{"compound": "missing oxygen atom in amorphous In-Ga-Zn oxide with In, Ga and Zn in the atomic ratio 4:2:3", "method": "HISS", "remark": "a learned potential made the glass; not checked against measurements; leaves out sites that trap nothing; some of its traps are shallow in r2SCAN, and may ionise in a larger cell", "σ of ε(+2/0) over sites [eV]": 0.43, "standard deviation among sites of the charge-state transition level (+2/0), after any energetically downhill hop in either charge state [eV]": 0.36, "σ of ε(+2/0) over sites, both charges on the same site [eV]": 0.31}
{"compound": "amorphous In-Ga-Zn-O (In:Ga:Zn = 1:1:4)", "system": "In atom (bonded to 5 O and 1 H; to 5 O without the defect; 2.21 Å from the defect) at interstitial H (charge -1; as H on metal; nearest metals Ga at 1.6 Å, In at 2.2 Å, Zn at 2.5 Å, In at 3.4 Å and Ga at 3.5 Å)", "method": "HSE06 on r2SCAN geometries", "remark": "such values missed their lab check, which had only other elements; a learned potential made the glass; usually not the lowest form at this charge; includes a lasting rearrangement of the glass", "C_Q (e²qQ/h) of ¹¹⁵In [MHz]": -216}
{"compound": "zinc-blende Ge₀.₅Si₀.₅", "space_group": "F4̄3m", "system": "Sc-for-Ge substitution", "method": "DD-RSH-CAM", "remark": "less sure for a partly filled d or f shell; this method missed its lab check", "acceptor ionization energy (−/0) [eV]": 0.21, "(−/0) CTL below the CBM [eV]": 0.80}
{"compound": "hydroxylated monoclinic HfO2(-111), with 2.3 terminal OH and 2.3 bridging OH per nm²", "system": "surface O atom (bonded to Hf, and to Hf of the adsorbate; accepting an H bond from O; level with the adsorbate-free surface's top heavy atom) beside the adsorbed product of the step O-Hf(NEtMe)3* → O-Hf(NEtMe)(NMeCHMe)* + HNEtMe (earlier: Hf(NEtMe)4 binds at O-H and loses NEtMe as HNEtMe), coverage 0.76 per nm²", "method": "r2SCAN+rVV10", "remark": "the product may have lower forms", "oxygen–hafnium bond length [angstrom]": 2.04, "surface–adsorbate O–Hf bond length [angstrom]": 1.92, "H···A hydrogen-bond length (accepted from O) [angstrom]": 1.99}
{"compound": "gas-phase dissociative electron attachment e⁻ + HfPhCl3 → HfCl3⁻ + Ph", "method": "B2GP-PLYP-D3(BJ)//ωB97X-D3(BJ)", "remark": "not checked against measurements", "thermochemical threshold at 0 K [eV]": 2.66}
{"compound": "TiN", "space_group": "Fm3̄m", "system": "[010]-oriented step edge on the (100) face, no reconstruction, monolayer-high, from the (601) vicinal surface with 12.6 Å wide terraces", "method": "r2SCAN+rVV10 on rescaled PBEsol geometries", "remark": "this method missed its lab check", "energy to form one repeat length of step edge [meV]": 1025, "ledge energy per unit length [meV/Å]": 242.0}
{"compound": "the aqueous cleavage of the Hf-O bond of Hf(OH)3-OSi(OH)3 (a cluster model of a silicate of Hf) by HCl", "system": "3 further explicit waters, etchant at 1 mol/L, its parts already together, a path on which the metal first binds the new group", "method": "ωB97M-V/C-PCM//B3LYP-D4", "remark": "this method missed its lab check; the change with temperature is unreliable; rough, as its top isn't a saddle; the metal has fewer neighbors than in many solids, so may react far more easily than its film; the metal may hold too few waters; ωB97M-V's barriers on metals are below measured ones; forms with a further bridge, which can be much lower, were left out", "log₁₀(k_TST/s⁻¹) per bond (80 °C, [preassociated etchant] = 1 M)": 0.4}
{"compound": "Al₃Sc", "space_group": "Pm3̄m", "system": "Sᵢ diffusion", "method": "r2SCAN+rVV10 + harmonic transition-state theory on rescaled r2SCAN geometries and vibrations", "remark": "not checked against measurements; most of the impurity would be trapped at vacancies, so a measured diffusivity would be lower", "base-10 logarithm of the diffusivity D (m²/s) at 100 °C": -19.3, "base-10 logarithm of the diffusivity D (m²/s) at 400 °C": -13.9, "base-10 logarithm of the diffusivity D (m²/s) at 800 °C": -11.4, "Arrhenius activation energy E_a of diffusion at 400 °C [eV]": 0.90, "log₁₀ of the diffusivity prefactor in m²/s at 400 °C": -7.1}
{"compound": "neutral Re atom interacting with a neutral Pb atom in vacuum", "system": "lowest electronic state found, unrestricted calculation", "method": "scalar-relativistic r2SCAN", "⟨S²⟩ at 0.45 Å": 1.77, "⟨S²⟩ at 0.5 Å": 0.75, "⟨S²⟩ at 0.6 Å": 0.75, "⟨S²⟩ at 0.7 Å": 0.75, "⟨S²⟩ at 0.8 Å": 0.76, "⟨S²⟩ at 0.9 Å": 0.76}
{"compound": "amorphous InGaZnO4 of low density (5.53 g/cm³)", "system": "10 non-hydroxyl O atoms (those within 4 Å of the defect) at interstitial H (charge -1; as a hydroxyl; nearest metals Zn at 2.4 Å, Ga at 2.4 Å, Ga at 2.5 Å, Ga at 2.6 Å and In at 2.7 Å)", "method": "DFT-r2SCAN", "remark": "not checked against measurements; a learned potential made the glass; metals trap two of the electrons, and in HSE06 such forms are almost never as stable as charge +1; includes a lasting rearrangement of the glass; without the cell's charged background, about 0.2 eV higher per unit of positive charge", "initial-state contribution to the mean oxygen 1s binding-energy shift from the same atoms in the absence of the defect [eV]": -0.13}
{"compound": "the reaction TiCpCl3* → Ti(cyclo[CCHCHCHCH])Cl3* + H* on Al-terminated Al3Ti(110)", "method": "r2SCAN+rVV10//rev-vdW-DF2", "remark": "this method puts whole depositions too far uphill; may include the slab's own magnetism", "ΔE_r (each adsorbed species calculated separately) [eV]": -0.30}
{"compound": "SiI4 adsorbed on bare α-Al2O3(0001)", "system": "coverage 0.73 per nm², reacted: split into SiI3 (on Al and O) and I (on Al), 1 I-Si bond opened", "method": "rev-vdW-DF2//r2SCAN+rVV10", "remark": "not checked against measurements; other products may be lower", "energy change on reactive adsorption of the gas-phase molecule (negative if exothermic) [eV]": -2.89}
{"compound": "amorphous In-Ga-Zn-O (In:Ga:Zn = 2:1:1)", "system": "Zn atom (neighbours O at 1.91, 1.93 and 1.99 Å; H at 1.66 Å; nearest metal Zn at 2.74 Å; 1.66 Å from the defect) at an O vacancy holding one H (charge -1; as H on metal; the missing O was bonded to 2 In and 2 Zn; nearest metals Zn at 1.5 Å, Zn at 2.1 Å, In at 2.5 Å, In at 2.5 Å and In at 2.9 Å)", "method": "HSE06 ΔSCF on r2SCAN geometries", "remark": "not checked against measurements; a learned potential made the glass; it may ionize in a larger cell; metals trap two of the electrons, and in HSE06 such forms are almost never as stable as charge +1; includes a lasting rearrangement of the glass; without the cell's charged background, about 0.2 eV higher per unit of positive charge", "XPS chemical shift ΔE_b of the Zn 2p level relative to its mean in the defect-free film [eV]": -0.13}
{"compound": "gas-phase reaction [Sn(NMe2)2]2 → 2 Sn(NMe2)2", "method": "a collision-limit estimate on ωB97M-V//PBE0-D3(BJ)", "remark": "not checked against measurements", "log₁₀ of the upper-bound high-pressure-limit rate coefficient in s⁻¹ at 200 °C": 5.0, "log₁₀ of the upper-bound high-pressure-limit rate coefficient in s⁻¹ at 300 °C": 7.6, "log₁₀ of the upper-bound high-pressure-limit rate coefficient in s⁻¹ at 400 °C": 9.4}
{"compound": "Cl at the Σ13 (510)[001] STGB in fcc Cu", "system": "area per solute atom of 0.98 nm²", "method": "RPBE", "remark": "only its sign in r2SCAN was checked against measurements", "free-surface minus interface segregation energy per solute atom (Rice-Wang, negative = embrittling), with the most stable site on either fracture surface [eV]": -2.59}
{"compound": "gas-phase dissociation MgCl(OtBu) → Mg(OtBu) + Cl", "method": "r2SCAN-D4//ωB97X-D3(BJ)", "remark": "not checked against measurements", "BDE(0 K) [eV]": 4.72}
{"compound": "(101) face of alpha-cristobalite SiO₂ with 2.4 O-bound trimethylsilyl groups and 2.4 OH groups per square nanometre", "system": "Hf atom (bonded to 4 Cl, and to O of the surface) of intact adsorbed HfCl4, θ = 0.61 nm⁻²", "method": "r2SCAN+rVV10", "remark": "one of several forms of this termination", "shortest Hf-Cl bond distance [angstrom]": 2.30, "maximum bond distance r_max(Hf–Cl) [angstrom]": 2.40, "adsorbate–surface Hf–O bond length [angstrom]": 2.27, "height z (z = 0 at the top heavy atom of the adsorbate-free surface) [angstrom]": -1.3}
{"compound": "Ru(0001) with one hcp-bound O atom per four top-layer Ru atoms (2×2 periodicity)", "system": "C atom (in C7H9; bonded to 3 C, and to Ru of the surface) of the adsorbed product of the step Ru(EtCp)2 → Ru(EtCp)* + EtCp*, θ = 0.99 nm⁻²", "method": "PBEsol ΔSCF on r2SCAN+rVV10 geometries", "remark": "not checked against measurements; the product may have lower forms", "core-level C 1s binding-energy shift (relative to C bonded to 3 C and Ru in gaseous Ru(EtCp)2, after adding the adsorbate-free surface's work function) [eV]": -0.38}
{"compound": "Mn_6 cluster on 1L-WS₂", "system": "most stable structure located, not reacted with the substrate", "method": "rev-vdW-DF2", "remark": "the same calculation in r2SCAN+rVV10 missed its lab check; rests on an intact structure that is metastable against reacting with the surface", "energy required to break up into separate 4- and 2-atom clusters on the surface [eV]": 3.05}
{"compound": "the reaction SiH2OCH(CH3)2* → SiHOCH(CH3)2* + H* on Si-terminated C49-TiSi2(021) (axes a < c < b)", "method": "harmonic transition-state theory on rev-vdW-DF2", "remark": "this method missed its lab check on barriers", "log10 of the forward rate constant in s⁻¹ at 200 °C": 8.3, "log10 of the forward rate constant in s⁻¹ at 300 °C": 9.1, "log10 of the forward rate constant in s⁻¹ at 400 °C": 9.7}
{"compound": "surface reaction CH* → C* + H* over the Al-terminated (110) plane of Al₃Ta", "method": "RPBE//rev-vdW-DF2", "activation barrier relative to the adsorbed reactant [eV]": 1.89}
{"compound": "aqueous conversion of [MoO2(C4H3O6)(OH)(H2O)]²⁻ (distorted octahedral, singlet, ligand bound by 1 alcohol O and 1 carboxyl O, protonated at alcohol O) to [MoO2(C4H3O6)(OH)]²⁻ (octahedral, singlet, ligand bound by 1 alcohol O, 1 alcohol OH and 1 carboxyl O, protonated at coordinated alcohol O)", "system": "balanced by liquid water; ligand, in any protonation state: L-tartrate", "method": "PBE0-D3(BJ)/SMD//B3LYP-D4 with no outer waters", "remark": "not checked against measurements", "standard Gibbs free energy change at 25 °C [kJ mol⁻¹]": 2.2}
{"compound": "oxygen monovacancy in the near-interface region of HfO₂/SiO₂ on (001) Si₀.₇₅Ge₀.₂₅ under Si-matched in-plane strain", "system": "2.2 Å into the amorphous SiO2 from interface 1, the upper (001) face of Si0.75Ge0.25 against SiO2, at a site bonded to 2 Si, Fermi level at the VBM of Si0.75Ge0.25, against O2 molecules", "method": "DFT-r2SCAN", "remark": "one site in one model; not checked against measurements", "defect formation energy E_f for q = 0 [eV]": 5.62}
{"compound": "gas-phase dissociation Si(allyl)Me3 → SiMe3 + allyl", "method": "PBE0-D3(BJ)//ωB97X-D3(BJ)", "remark": "not checked against measurements", "BDE(0 K) [eV]": 3.08}
{"compound": "Sn-doped SiGe (F-43m, 8.7×10²⁰ cm⁻³, 3.7% of Ge sites substituted)", "system": "chemically ordered alloy, periodic neutral impurities, r2SCAN lattice of the undoped host, spin-orbit coupling neglected", "method": "LAK on r2SCAN geometries", "remark": "not checked against measurements", "rms electron–impurity matrix element times supercell volume at momentum transfer 1.07 Å⁻¹, 0.12 eV from the band edge [eV Å³]": 5}
{"compound": "an isolated pair of neutral Ag and Ir atoms", "system": "lowest electronic state found, relative to the separate atoms", "method": "scalar-relativistic Hartree-Fock", "remark": "not checked against measurements; lacks spin-orbit coupling, which matters here", "interaction energy at a separation of 1.8 Å [eV]": 9.907, "interaction energy at a separation of 2 Å [eV]": 3.882, "interaction energy at a separation of 2.2 Å [eV]": 1.218, "interaction energy at a separation of 2.4 Å [eV]": 0.116}
{"compound": "amorphous ternary oxide containing indium and gallium in a mole ratio of 1 to 1", "system": "O atom (bonded to 1 In and 2 Ga; 3.05 Å from the defect) (the lower in coupling of 2 such) at an O vacancy (charge +2; the missing O was bonded to 1 In and 2 Ga; nearest metals In at 2.1 Å, Ga at 2.2 Å, Ga at 2.3 Å, Ga at 2.7 Å and Ga at 3.2 Å)", "method": "HSE06 on r2SCAN geometries", "remark": "such values missed their lab check; a learned potential made the glass; includes a lasting rearrangement of the glass", "¹⁷O QCC (C_Q) [MHz]": 4.84}
{"compound": "amorphous ternary oxide containing gallium and zinc in a mole ratio of 1 to 5", "system": "O atom (neighbours Ga at 1.87 Å (which has 3 O), Zn at 2.04 Å (4 O), Zn at 2.04 Å (4 O), Zn at 2.14 Å (4 O); 3.43 Å from the defect) at an O vacancy (charge +1; the missing O was bonded to 1 Ga and 3 Zn; nearest metals Ga at 1.7 Å, Zn at 1.8 Å, Zn at 2.8 Å, Zn at 2.8 Å and Zn at 3.1 Å)", "method": "HSE06 on r2SCAN geometries", "remark": "not checked against measurements; a learned potential made the glass; this form is never the stable one in HSE06", "Fermi contact coupling A_iso of ¹⁷O [MHz]": -37.0, "¹⁷O HFC tensor principal value of least magnitude [MHz]": -26.2, "¹⁷O HFC tensor principal value of intermediate magnitude [MHz]": -26.5, "largest-magnitude principal value of the ¹⁷O hyperfine tensor [MHz]": -58.3}
{"compound": "an O vacancy with added N near the interface of amorphous HfO2 on amorphous In2O3", "system": "0.0 Å into the amorphous HfO2 from interface 1", "method": "DFT-HSE06", "remark": "one site in one model; shallow levels aren't counted; includes a wider rearrangement of the stack", "stable charge state q at E_F = E_V (amorphous In₂O₃) [e]": 4, "most stable charge state when E_F lies at the CBM of a-In₂O₃ [e]": -1}
{"compound": "RuCpEt(CO)2 adsorbed on Si(100)-(2×1), with one OH and one H on each dimer, and every OH on the same side of the row", "system": "coverage 0.85 per nm², intact", "method": "r2SCAN+rVV10", "shortest donor-H-to-acceptor distance in O-H···O hydrogen bonds from the surface [angstrom]": 1.93}
{"compound": "W substituting for Ru at the Σ3 (112)[1-10] symmetric tilt grain boundary in CsCl-type RuAl", "system": "one solute atom per 0.87 nm²", "method": "DFT-r2SCAN", "remark": "not checked against measurements; the host has moments that may be an artifact", "free-surface minus interface segregation energy per solute atom (Rice-Wang, negative = embrittling), with the most stable site on either fracture surface [eV]": -0.57, "change in work of separation per unit area (solute at its most stable site on either fracture surface) [J m-2]": -0.10, "surface segregation energy from a substitutional site in bulk RuAl, solute at its most stable site on either fracture surface (negative if bound) [eV]": -1.26}
{"compound": "P42/nmc tetragonal Hf₀.₅Zr₀.₅O₂, Ba on 3.12% of cation sites, compensating O vacancies on 1.56% of O sites", "system": "ε_xx = ε_yy = -2% referred to the polar phase's (111) plane, this phase's own lowest-energy orientation, one SQS realization, Zr₁₆Hf₁₅BaO₆₃", "method": "r2SCAN+rVV10", "remark": "the tetragonal cell is distorted, and is tetragonal only on average", "effective CN of O": 3.3, "mean bond distance of O to its bonded neighbours [angstrom]": 2.136}